DFT results

Calculations on Sr6Si2O [P21/c] with r2SCAN yield a gap slope with pressure of 62.4 meV/GPa, a theoretical gap slope with log volume of -1.75 eV, a theoretical least direct gap slope with log volume of -1.34 eV and a hydrostatic bulk modulus of 28.1 GPa.
Calculations on orthorhombic ZnSiN2 with r2SCAN yield a gap slope with pressure of 38.9 meV/GPa, a theoretical gap slope with log volume of -8.33 eV, a theoretical least direct gap slope with log volume of -7.14 eV and a hydrostatic bulk modulus of 214 GPa.
Calculations on PtRhSbO6 [No. 163] with r2SCAN yield a gap slope with pressure of 13.3 meV/GPa, a theoretical gap slope with log volume of -2.68 eV, a theoretical least direct gap slope with log volume of -2.63 eV and a hydrostatic bulk modulus of 202 GPa.
Calculations on C5H3CuN5O2 [C2/c] with r2SCAN+rVV10 yield a gap slope with pressure of -14.4 meV/GPa, a theoretical gap slope with log volume of 0.18 eV, a theoretical least direct gap slope with log volume of 0.18 eV, a log moment slope with log volume of 0.05 and a hydrostatic bulk modulus of 12.6 GPa.
Calculations on CaPdP2O7 [Imma] with r2SCAN yield a gap slope with pressure of -27.1 meV/GPa, a theoretical gap slope with log volume of 2.05 eV, a theoretical least direct gap slope with log volume of 2.00 eV and a hydrostatic bulk modulus of 75.6 GPa.
Calculations on AgPtPS2 [Cmc21] with r2SCAN yield a gap slope with pressure of 7.6 meV/GPa, a theoretical gap slope with log volume of -0.83 eV, a theoretical least direct gap slope with log volume of -1.40 eV and a hydrostatic bulk modulus of 109 GPa.
With r2SCAN, we obtain for kröhnkite-type Na2Cd(SeO4)2·2H2O a gap slope with pressure of 45.9 meV/GPa, a theoretical gap slope with log volume of -1.78 eV, a theoretical least direct gap slope with log volume of -2.90 eV and a hydrostatic bulk modulus of 38.7 GPa.
Calculations on Cu2MgSiS4 [No. 121] with r2SCAN yield a gap slope with pressure of 68.8 meV/GPa, a theoretical gap slope with log volume of -5.59 eV, a theoretical least direct gap slope with log volume of -5.59 eV and a hydrostatic bulk modulus of 81.2 GPa.
Calculations on Sr2PdHfO6 [No. 225] with r2SCAN yield a gap slope with pressure of 26.3 meV/GPa, a theoretical gap slope with log volume of -4.64 eV, a theoretical least direct gap slope with log volume of -4.64 eV and a hydrostatic bulk modulus of 176 GPa.
With r2SCAN, we obtain for YAgOTe [P4/nmm] a gap slope with pressure of 62.2 meV/GPa, a theoretical gap slope with log volume of -4.73 eV, a theoretical least direct gap slope with log volume of -4.30 eV and a hydrostatic bulk modulus of 76.0 GPa.
With r2SCAN, we obtain for La3BeCrS7 [No. 173] a gap slope with pressure of -65.2 meV/GPa, a theoretical gap slope with log volume of 3.84 eV, a theoretical least direct gap slope with log volume of 3.82 eV, a log moment slope with log volume of 0.21 and a hydrostatic bulk modulus of 58.8 GPa.
With r2SCAN+rVV10, we obtain for BaGdAuSe3 [No. 63] a gap slope with pressure of -22.0 meV/GPa, a theoretical gap slope with log volume of 1.15 eV, a theoretical least direct gap slope with log volume of -1.03 eV, a log moment slope with log volume of 0.01 and a hydrostatic bulk modulus of 52.4 GPa.
Calculations on Sr3LaP3 [No. 198] with r2SCAN+rVV10 yield a gap slope with pressure of -49.4 meV/GPa, a theoretical gap slope with log volume of 2.37 eV, a theoretical least direct gap slope with log volume of 2.37 eV and a hydrostatic bulk modulus of 48.0 GPa.
Calculations on C4H6NiO6 [P21/c] with r2SCAN+U+rVV10 yield a gap slope with pressure of -55.6 meV/GPa, a theoretical gap slope with log volume of 0.66 eV, a theoretical least direct gap slope with log volume of 0.43 eV, a log moment slope with log volume of 0.02 and a hydrostatic bulk modulus of 11.9 GPa.
Calculations on C12H10N4 [No. 14] with r2SCAN+rVV10 yield a gap slope with pressure of -56.2 meV/GPa, a theoretical gap slope with log volume of 0.67 eV, a theoretical least direct gap slope with log volume of 0.67 eV and a hydrostatic bulk modulus of 11.9 GPa.
With r2SCAN+rVV10, we obtain for BaAu2SnSe4 [I222] a gap slope with pressure of -144 meV/GPa, a theoretical gap slope with log volume of 4.51 eV, a theoretical least direct gap slope with log volume of 4.70 eV and a hydrostatic bulk modulus of 31.3 GPa.
Calculations on Ba5SrTe6 [C2/m] with r2SCAN+rVV10 yield a gap slope with pressure of -62.0 meV/GPa, a theoretical gap slope with log volume of 2.05 eV and a hydrostatic bulk modulus of 33.0 GPa.
With r2SCAN, we obtain for BaCu(SeO4)2 [No. 2] a gap slope with pressure of -52.7 meV/GPa, a theoretical gap slope with log volume of 2.41 eV, a theoretical least direct gap slope with log volume of 2.46 eV, a log moment slope with log volume of 0.05 and a hydrostatic bulk modulus of 45.8 GPa.
Calculations on La2MgCrO6 [No. 2] with r2SCAN+U yield a gap slope with pressure of -3.5 meV/GPa, a theoretical gap slope with log volume of 0.58 eV, a theoretical least direct gap slope with log volume of 0.58 eV, a log moment slope with log volume of 0.33 and a hydrostatic bulk modulus of 164 GPa.
Calculations on C6H6ClO2PSn [P-1] with r2SCAN+rVV10 yield a gap slope with pressure of -109 meV/GPa, a theoretical gap slope with log volume of 1.51 eV, a theoretical least direct gap slope with log volume of 1.79 eV and a hydrostatic bulk modulus of 13.9 GPa.
With r2SCAN+rVV10, we obtain for CsMgBr3 [No. 194] a gap slope with pressure of 143 meV/GPa, a theoretical gap slope with log volume of -2.61 eV, a theoretical least direct gap slope with log volume of -2.61 eV and a hydrostatic bulk modulus of 18.2 GPa.
Calculations on In2BP3O12 [No. 176] with r2SCAN yield a gap slope with pressure of 58.3 meV/GPa, a theoretical gap slope with log volume of -3.88 eV, a theoretical least direct gap slope with log volume of -3.88 eV and a hydrostatic bulk modulus of 66.5 GPa.
With r2SCAN+rVV10, we obtain for C12H13BrO3 [No. 4] a gap slope with pressure of -67.9 meV/GPa, a theoretical gap slope with log volume of 0.92 eV, a theoretical least direct gap slope with log volume of 0.93 eV and a hydrostatic bulk modulus of 13.6 GPa.
With r2SCAN+U, we obtain for BaSr2CrO5 [No. 140] a gap slope with pressure of -12.5 meV/GPa, a theoretical gap slope with log volume of 1.08 eV, a theoretical least direct gap slope with log volume of 0.63 eV, a log moment slope with log volume of 0.08 and a hydrostatic bulk modulus of 86.7 GPa.
With r2SCAN+U, we obtain for K2NiF4-type SrLaCoO4 [No. 107] a gap slope with pressure of -2.3 meV/GPa, a theoretical gap slope with log volume of 0.38 eV, a theoretical least direct gap slope with log volume of -2.91 eV and a hydrostatic bulk modulus of 162 GPa.
Calculations on BaAg2SiTeS3 [Cm] with r2SCAN+rVV10 yield a gap slope with pressure of -56.2 meV/GPa, a theoretical gap slope with log volume of 2.33 eV, a theoretical least direct gap slope with log volume of 4.74 eV and a hydrostatic bulk modulus of 41.5 GPa.
Calculations on HoTaO4 [C2/c] with r2SCAN (remark: 4f levels left out) yield a gap slope with pressure of 1.9 meV/GPa, a theoretical gap slope with log volume of -0.31 eV, a theoretical least direct gap slope with log volume of 0.82 eV and a hydrostatic bulk modulus of 169 GPa.
With r2SCAN+U, we obtain for La2Ni2O5 [No. 15] a gap slope with pressure of -19.8 meV/GPa, a theoretical gap slope with log volume of 2.59 eV, a theoretical least direct gap slope with log volume of 1.74 eV, a log moment slope with log volume of 0.85 and a hydrostatic bulk modulus of 131 GPa.
With r2SCAN, we obtain for cubic perovskite CsHgF3 [No. 221] a gap slope with pressure of -0.2 meV/GPa, a theoretical gap slope with log volume of 0.01 eV, a theoretical least direct gap slope with log volume of -6.34 eV and a hydrostatic bulk modulus of 60.3 GPa.
Calculations on Ca2CrSbO6 [P21/m] with r2SCAN+U yield a gap slope with pressure of 18.5 meV/GPa, a theoretical gap slope with log volume of -3.20 eV, a theoretical least direct gap slope with log volume of -3.31 eV, a log moment slope with log volume of 0.17 and a hydrostatic bulk modulus of 173 GPa.
With r2SCAN+U, we obtain for KMnCl3 [No. 221] a gap slope with pressure of -14.2 meV/GPa, a theoretical gap slope with log volume of 0.51 eV, a theoretical least direct gap slope with log volume of 0.28 eV, a log moment slope with log volume of 0.12 and a hydrostatic bulk modulus of 36.2 GPa.
With r2SCAN, we obtain for La2HfO5 [No. 62] a gap slope with pressure of 23.8 meV/GPa, a theoretical gap slope with log volume of -2.90 eV, a theoretical least direct gap slope with log volume of -2.81 eV and a hydrostatic bulk modulus of 122 GPa.